{"compound": "gaseous NFCl", "system": "name: chlorofluoronitrogen", "method": "binary-encounter-Bethe (BEB) theory on Hartree-Fock orbitals with an ωB97M-V threshold", "remark": "not checked against measurements", "Maxwellian-averaged ionization rate coefficient at an electron temperature of 2 eV [m³/s]": 5e-17, "Maxwellian-averaged ionization rate coefficient at an electron temperature of 3 eV [m³/s]": 5.3e-16, "Maxwellian-averaged ionization rate coefficient at an electron temperature of 5 eV [m³/s]": 4.4e-15, "Maxwellian-averaged ionization rate coefficient at an electron temperature of 10 eV [m³/s]": 2.8e-14}
{"compound": "B-B bond scission in adsorbed B2 to give 2 B* on Mo(110)", "method": "optB88-vdW//rev-vdW-DF2", "remark": "the same calculation in rev-vdW-DF2 missed its lab check; the saddle has no imaginary mode on a rigid slab", "ETS − EIS, with the adsorbed reactant as initial state [eV]": 0.56}
{"compound": "coherently strained Ni film on clean W-terminated WC(0001)", "system": "3 ML coverage", "method": "r2SCAN+rVV10", "workfunction [eV]": 4.23, "shortest bond from the contact layer to a substrate W atom [Å]": 2.57, "average Bader charge of the first-layer atoms [e]": -0.27, "absolute Hirshfeld spin moment per atom of the top layer [μ_B]": 1.05, "top-layer d-band centroid relative to the Fermi energy [eV]": -1.80}
{"compound": "the reaction SiH3SiH2SiH2* → SiH2SiH2* + SiH3* on Ni-terminated δ-Ni2Si(100) (axes b < a < c)", "method": "harmonic transition-state theory on optB88-vdW//rev-vdW-DF2", "remark": "the same calculation in rev-vdW-DF2 missed its lab check on barriers; an earlier saddle may be higher", "log₁₀(k_−1/s⁻¹), reverse step, per site with θ = 1 for each reacting adsorbate, T = 300 °C": 6.2}
{"compound": "amorphous In-Ga-Zn oxide (In:Ga:Zn = 2:1:3)", "system": "O atom (bonded to 2 In, 1 Ga and 1 Zn; 3.63 Å from the defect) at an O vacancy holding one H (charge -1; as H on metal; the missing O was bonded to 2 In and 2 Zn; nearest metals Zn at 1.9 Å, In at 1.9 Å, Zn at 2.3 Å, In at 2.6 Å and Zn at 3.7 Å)", "method": "HSE06 on r2SCAN geometries", "remark": "such values missed their lab check; a learned potential made the glass; it may ionize in a larger cell; metals trap two of the electrons, and in HSE06 such forms are almost never as stable as charge +1; the sign means little, as η is near 1", "C_Q(¹⁷O) [MHz]": -2.01}
{"compound": "amorphous SiO2 slab bearing 4.1 OH per square nanometer of surface", "system": "band of the bend of OH bonded to Si (mixed with the Si-O stretch of OH bonded to Si; motion of the slab's own bonds; the lower in wavenumber of 2 such; one mode per cell) at the reacting site before the step O-H* + SiCl4 → O-SiCl3* + HCl, slab model with a cell area of 1.5 nm²", "method": "r2SCAN+rVV10", "remark": "such values missed their lab check in r2SCAN+rVV10; one small patch, and a learned potential made the glass; less sure, as it couples to atoms that were held", "harmonic normal-mode frequency [cm^-1]": 830}
{"compound": "As dangling bond (backed by one Al, one Ga and one In) near the interface of Al2O3 on As-terminated In0.5Ga0.5As(001)", "system": "1.1 Å into the In0.5Ga0.5As from interface 1, the upper As-terminated (001) face of In0.5Ga0.5As against Al2O3, total charge 0, reaction: among the atoms of As• + HF, a step that breaks F-H and forms As-H", "method": "LC-ωPBE", "remark": "one path at one site in one model; a more direct path may be much lower; not checked against measurements", "activation energy of the forward reaction [eV]": 0.01, "reverse barrier [eV]": 0.96}
{"compound": "F occupying the oxygen site in a-InGaZnO4 cooled from the melt at 270 K/ps", "method": "DD-PBE0", "remark": "a learned potential made the glass; not checked against measurements; some of its traps are shallow in r2SCAN, and may ionise in a larger cell", "site-to-site variation (standard deviation) of the +1/-1 defect level [eV]": 0.26}